First-principles data

A (010)-oriented surface of orthorhombic AlGa2In2P5 (Imm2) (7.9 Å film) was studied in GGA-PBEsol, where its ionization potential equals 5.28 eV. Within GGA-PBEsol, a neutral nickel vacancy in rhombohedral NiRuGe4 (R-3m) (24-atom cell) is found to have a mean outward shift of the defect site's first shell of neighbours of 0.015 Å and a largest shift of a host atom of 0.366 Å. Within PBE+D3(BJ), neutral selenium on the molybdenum site in trigonal MoNbSe2S2 (P3m1) (24-atom cell) is found to have a density of states within about 0.4 eV of the Fermi level of 0.527 states/eV per atom. Within GGA-PBEsol, a neutral Cu vacancy in Ni4AgCuSn2 (R-3m) (32-atom cell, from the pure elements) is found to have a formation energy of 1.11 eV. Within GGA-PBEsol, Ga3P2Sb (Imm2) is found to have a volume of 22.6 Å³ per atom. Zr2La2O7 pyrochlore was studied in PW91, where its mean electron effective mass equals 1.10 electron masses. Within GGA-PBEsol, a (110)-oriented surface of Heusler AlRu2Ti (6.4 Å film) is found to have a surface energy of 2.61 J/m². Within r²SCAN, the (11-20) surface of Ga4P2AsSb (R3m) (4.1 Å film) is found to have an ionization potential of 5.52 eV.